Calculated properties

At the BLYP level, CdMnTe2 (R3m) (remark: not the ground state) shows a largest atomic spin magnetic moment of 4.299 Bohr magnetons.